First-principles data

[r2SCAN ΔSCF on r2SCAN+rVV10 geometries] hydroxylated (0001) slab of wurtzite ZnO (bridging OH: 5.6 nm⁻²), O atom (in C3H9O3Sn; bonded to C and Sn, and to Zn of the surface) of the adsorbed product of the step O-H* + Sn(OMe)4 → O-Sn(OMe)3* + MeOH, adsorbate coverage of 0.92 per nm² (remark: its lab check passed, but had no case like this; the slab has an unscreened polarization field; the slab's own field lowers the top's lines by roughly 0.2 eV against the substrate's; the product may have lower forms): O 1s binding energy (referenced to the vacuum level of the adsorbate-free surface, calibrated to one measured line) = 534.90 eV, O 1s relative binding energy (substrate line set to zero) = 1.63 eV, initial-state component of the O 1s binding energy shift with respect to the substrate line = 0.71 eV
[r2SCAN ΔSCF on r2SCAN+rVV10 geometries] (001)-oriented anatase TiO2 after surface hydroxylation (4.7 × 10¹⁴ terminal OH groups/cm²), surface O atom (bonded to Ti, and to Ti of the adsorbate; accepting an H bond from O; 0.1 Å above the adsorbate-free surface's top heavy atom) beside the adsorbed product of the step O-Ti(NMe2)3* + O3 → O-Ti(NMe2)2(NMeCH2-OOOH)* (earlier: Ti(NMe2)4 binds at O-H and loses NMe2 as HNMe2), adsorbate coverage of 0.78 per nm² (remark: its lab check passed, but had no case like this; the real surface's full reconstruction is left out; the product may have lower forms): O 1s binding energy (referenced to the vacuum level of the adsorbate-free surface, calibrated to one measured line) = 535.61 eV, O 1s relative binding energy (substrate line set to zero) = -0.04 eV, initial-state component of the O 1s binding energy shift with respect to the substrate line = -0.35 eV, final-state relaxation term in BE(O 1s) − BE(substrate O 1s) = 0.31 eV
[PBEsol ΔSCF on r2SCAN+rVV10 geometries] clean Pt(111), O atom (bonded to C; O-C 1.17 Å; one of 3 alike) of intact adsorbed Mo(CO)6, adsorbate coverage of 0.94 per nm² (remark: its lab check passed, but had no case like this; at best metastable, as a reacted form is lower): O 1s BE (vs. EF, one-point calibration to experiment) = 531.37 eV
[r2SCAN ΔSCF on r2SCAN+rVV10 geometries] hydroxylated monoclinic ZrO2(-111), with 2.3 terminal OH, 2.3 bridging OH and 2.3 H2O per nm², surface O atom (bonded to H and Zr, and to Zn of the adsorbate; 0.3 Å below the adsorbate-free surface's top heavy atom) beside the adsorbed product of the step O-H* + ZnEt2 → O-ZnEt* + C2H6, coverage 0.75 per nm² (remark: its lab check passed, but had no case like this; the product may have lower forms): O 1s binding energy (referenced to the vacuum level of the adsorbate-free surface, calibrated to one measured line) = 536.22 eV, O 1s relative binding energy (substrate line set to zero) = 1.71 eV, initial-state component of the O 1s binding energy shift with respect to the substrate line = 0.51 eV, final-state relaxation term in BE(O 1s) − BE(substrate O 1s) = 1.20 eV
[PBEsol ΔSCF on r2SCAN+rVV10 geometries] β-Si3N4(0001) with 6.0 OH and 6.0 NH per nm², surface O atom (bonded to H and Si, and to Ga of the adsorbate; donating an H bond to N; level with the adsorbate-free surface's top heavy atom) beside intact adsorbed GaEt3, coverage 0.67 per nm² (remark: its lab check passed, but had no case like this; the surface is metastable, as it has a lower form): O 1s binding energy (referenced to the vacuum level of the adsorbate-free surface, calibrated to one measured line) = 537.92 eV
[HSE06 ΔSCF on r2SCAN+rVV10 geometries] α-cristobalite SiO2(101) slab terminated by 2.4 Me3SiO and 2.4 OH groups per nm² of surface, O atom (in a molecule with no bond to the surface; bonded to C and Hf) of intact adsorbed Hf(MeCp)2Me(OMe), adsorbate coverage of 0.61 per nm² (remark: its lab check passed, but had no case like this; one of several forms of this termination): O 1s binding energy (referenced to the vacuum level of the adsorbate-free surface, calibrated to one measured line) = 535.38 eV, O 1s relative binding energy (substrate line set to zero) = -1.85 eV
[HSE06 ΔSCF on r2SCAN+rVV10 geometries] HfO2(-111) (monoclinic, hydroxylated, 2.3 terminal OH + 2.3 bridging OH + 2.3 H2O per nm²), surface O atom (bonded to 2 Hf, and to Hf of the adsorbate; 1.0 Å below the adsorbate-free surface's top heavy atom) beside reacted Hf(NMe2)4 (split into C6H19HfN3 (with H from the slab, on Hf and O) and C2H7N (with H from the slab, with no bond to the surface)), adsorbate coverage of 0.76 per nm² (remark: its lab check passed, but had no case like this; other products may be lower): O 1s binding energy (referenced to the vacuum level of the adsorbate-free surface, calibrated to one measured line) = 534.64 eV, O 1s relative binding energy (substrate line set to zero) = -0.09 eV
[r2SCAN ΔSCF] TiN(111)/orthorhombic Hf0.5Zr0.5O2/TiN(111) stack with 5.6 additional O atoms per nm², added O atom (bonded to 2 Ti at 2.01 to 2.20 Å and 2 Zr at 2.18 to 2.28 Å; 1.5 Å into the orthorhombic Hf0.5Zr0.5O2 from the electrode's outer plane that the polarization points away from) at interstitial O (1.5 Å into the orthorhombic Hf0.5Zr0.5O2 from the electrode's outer plane that the polarization points away from) in a stack (remark: atoms' shifts narrowly missed their lab check; one small model of the interface; the oxide has a head-to-head domain wall; includes a wider rearrangement of the stack; atoms move off their sites; the oxide's binding energies are probably too high): Fermi-level-referenced O 1s binding energy (calibrated with one measured line) = 530.52 eV
[PBEsol ΔSCF on r2SCAN+rVV10 geometries] OH-terminated Si(111) (one OH per surface Si atom), surface O atom (bonded to 2 H and Si; donating an H bond to Br, donating an H bond to O; 0.1 Å below the adsorbate-free surface's top heavy atom) beside reacted HBr (split into Br (with no bond to the surface) and H (on O)), adsorbate coverage of 0.87 per nm² (remark: its lab check passed, but had no case like this; an idealized termination; other products may be lower): O 1s binding energy (referenced to the vacuum level of the adsorbate-free surface, calibrated to one measured line) = 538.09 eV
[RPBE ΔSCF on r2SCAN+rVV10 geometries] TiN(111), with a full layer of O in the places of the next N, and H on one O in three, surface O atom (bonded to 3 Ti, and to Hf of the adsorbate; 0.2 Å above the adsorbate-free surface's top heavy atom) beside reacted Hf(NMe2)4 (turned into C8H27HfN4 (with H3 from the slab, on O)), coverage 0.62 per nm² (remark: its lab check passed, but had no case like this; an idealized termination; other products may be lower; the hole is probably overscreened in this small cell): O 1s BE (vs. EF, one-point calibration to experiment) = 531.24 eV
[r2SCAN ΔSCF on r2SCAN+rVV10 geometries] hydroxylated cubic bixbyite In2O3(111) (3.4 bridging OH/nm²), surface O atom (bonded to In, and to Si of the adsorbate; accepting an H bond from O; 0.6 Å above the adsorbate-free surface's top heavy atom) beside reacted SiMe3Cl (split into C3H9Si (on O) and Cl (on In)), adsorbate coverage of 0.56 per nm² (remark: its lab check passed, but had no case like this; other products may be lower): O 1s binding energy (referenced to the vacuum level of the adsorbate-free surface, calibrated to one measured line) = 534.11 eV, O 1s relative binding energy (substrate line set to zero) = 0.24 eV, initial-state component of the O 1s binding energy shift with respect to the substrate line = -0.65 eV, final-state relaxation term in BE(O 1s) − BE(substrate O 1s) = 0.89 eV
[PBEsol ΔSCF on r2SCAN+rVV10 geometries] hydroxylated α-Al2O3(0001), with 15.3 bridging OH per nm², surface O atom (bonded to H and 2 Al, and to Zr of the adsorbate; level with the adsorbate-free surface's top heavy atom) beside the adsorbed product of the step O-H* + O-Zr(C5H5)(NMe2)2* → (O)2Zr(C5H5)(NMe2)* + HNMe2 (earlier: ZrCp(NMe2)3 binds at O-H and loses NMe2 as HNMe2), coverage 0.73 per nm² (remark: its lab check passed, but had no case like this; the product may have lower forms): O 1s binding energy (referenced to the vacuum level of the adsorbate-free surface, calibrated to one measured line) = 536.10 eV, O 1s relative binding energy (substrate line set to zero) = 1.76 eV
[HSE06 ΔSCF on r2SCAN+rVV10 geometries] clean GaN(10-10), O atom (in O4Ru; bonded to Ru, and to N of the surface) of reacted RuO4 (split into O3Ru (on Ga and N) and O (on Ga)), adsorbate coverage of 1.01 per nm² (remark: its lab check passed, but had no case like this; other products may be lower; less sure, as electrons probably drifted into a level that the hole pulls down): O 1s binding energy (referenced to the vacuum level of the adsorbate-free surface, calibrated to one measured line) = 537.45 eV
[HSE06 ΔSCF on r2SCAN+rVV10 geometries] hydroxylated hexagonal La2O3(0001) surface at a coverage of 10.0 OH nm⁻², surface O atom (bonded to 3 La, and to Si of the adsorbate; 0.1 Å below the adsorbate-free surface's top heavy atom) beside reacted SiH2I2 (split into H2ISi (on O) and I (on La)), adsorbate coverage of 0.83 per nm² (remark: its lab check passed, but had no case like this; one of several forms of this termination; the surface is metastable, as it has a lower form; other products may be lower; a little less sure, as it converged slowly): O 1s binding energy (referenced to the vacuum level of the adsorbate-free surface, calibrated to one measured line) = 533.85 eV
[r2SCAN ΔSCF on r2SCAN+rVV10 geometries] clean Al(111), O atom (in C12H10Co2O6; bonded to C; one of 4 alike) of reacted dicobalt hexacarbonyl tert-butylacetylene (rearranged), adsorbate coverage of 0.91 per nm² (remark: its lab check passed, but had no case like this; other products may be lower): O 1s BE (vs. EF, one-point calibration to experiment) = 532.94 eV
[HSE06 ΔSCF on r2SCAN+rVV10 geometries] Ge(100)(2×1) with 0.5 ML OH and 0.5 ML H paired on each dimer, with OH confined to one side of the row, surface O atom (bonded to Ge, and to Ti of the adsorbate; level with the adsorbate-free surface's top heavy atom) beside the adsorbed product of the step O-H* + TiCl4 → O-TiCl3* + HCl, adsorbate coverage of 0.78 per nm² (remark: its lab check passed, but had no case like this; the product may have lower forms): O 1s binding energy (referenced to the vacuum level of the adsorbate-free surface, calibrated to one measured line) = 535.85 eV
[PBEsol ΔSCF on r2SCAN+rVV10 geometries] W(110), with half a layer of O in threefold hollows (2×1), O atom (in ClMoO2; bonded to Mo, and to 3 W of the surface) of reacted MoO2Cl2 (split into ClMoO2 (on W) and Cl (on W)), coverage 0.88 per nm² (remark: its lab check passed, but had no case like this; other products may be lower): O 1s BE (vs. EF, one-point calibration to experiment) = 531.02 eV
[RPBE ΔSCF on r2SCAN+rVV10 geometries] bare Cu(100), O atom (bonded to O, and to 2 Cu of the surface; one of 2 alike) of intact adsorbed O3, coverage 0.99 per nm² (remark: at best metastable, as a reacted form is lower): O 1s BE (vs. EF, one-point calibration to experiment) = 530.88 eV
[LAK ΔSCF on r2SCAN geometries] m-HfO2(001) between two TaN(001) contacts, O atom (bonded to 1 Al at 1.81 Å and 2 Hf at 1.96 to 2.12 Å; bonded to the added Al; 2.0 Å into the monoclinic HfO2(001) from the electrode's outer plane) at Al on Ta's site (0.3 Å outside the electrode's outer plane) in a stack (remark: atoms' shifts narrowly missed their lab check; one small model of the interface; the stack has a lower, rebuilt form; includes a wider rearrangement of the stack; the oxide's binding energies are probably too high): Fermi-level-referenced O 1s binding energy (calibrated with one measured line) = 532.19 eV
[HSE06 ΔSCF on r2SCAN+rVV10 geometries] a-InGaZnO4 (6.9 OH/nm²), surface O atom (bonded to Ga, and to Zr of the adsorbate; 0.5 Å below the adsorbate-free surface's top heavy atom) beside the adsorbed product of the step O-Zr(NMe2)3* + H2O → O-Zr(NMe2)2(OH)* + HNMe2 (earlier: Zr(NMe2)4 binds at O-H and loses NMe2 as HNMe2), adsorbate coverage of 0.86 per nm² (remark: its lab check passed, but had no case like this; one small patch, and a learned potential made the glass; the surface is metastable, as it has a lower form; the product may have lower forms): O 1s binding energy (referenced to the vacuum level of the adsorbate-free surface, calibrated to one measured line) = 535.04 eV, O 1s relative binding energy (substrate line set to zero) = 0.50 eV
[PBEsol ΔSCF on r2SCAN+rVV10 geometries] a-Ta2O5 (4.7 OH/nm²), surface O atom (bonded to H and Ta, and to Al of the adsorbate; 0.8 Å below the adsorbate-free surface's top heavy atom; one of 2 alike) beside the adsorbed product of the step O-H* + AlMe2Cl → O-AlMeCl* + CH4, adsorbate coverage of 0.79 per nm² (remark: its lab check passed, but had no case like this; one small patch, and a learned potential made the glass; the surface is metastable, as it has a lower form; the product may have lower forms): O 1s binding energy (referenced to the vacuum level of the adsorbate-free surface, calibrated to one measured line) = 536.73 eV, O 1s relative binding energy (substrate line set to zero) = 1.39 eV
[r2SCAN ΔSCF on r2SCAN+rVV10 geometries] pristine (010) facet of Pnma NiSi (smallest lattice constant b), O atom (bonded to C, and to Si of the surface) of intact adsorbed dicobalt hexacarbonyl tert-butylacetylene, adsorbate coverage of 0.44 per nm² (remark: its lab check passed, but had no case like this; the thin slab distorts; the surface is metastable, as it has a lower form; partly dissociated, with a bond stretched by over 18%; a bond of the surface opens): O 1s BE (vs. EF, one-point calibration to experiment) = 532.37 eV
[r2SCAN ΔSCF on r2SCAN+rVV10 geometries] hydroxylated MgO(111) substrate with 13.1 × 10¹⁴ bridging OH groups/cm², surface O atom (bonded to H and 2 Mg, and to Mo of the adsorbate; donating 2 H bonds to O; 0.5 Å above the adsorbate-free surface's top heavy atom) beside intact adsorbed MoO2Cl2, adsorbate coverage of 1.09 per nm² (remark: its lab check passed, but had no case like this; a bond of the surface opens): O 1s binding energy (referenced to the vacuum level of the adsorbate-free surface, calibrated to one measured line) = 534.64 eV, O 1s relative binding energy (substrate line set to zero) = 2.41 eV, initial-state component of the O 1s binding energy shift with respect to the substrate line = 2.63 eV, final-state relaxation term in BE(O 1s) − BE(substrate O 1s) = -0.22 eV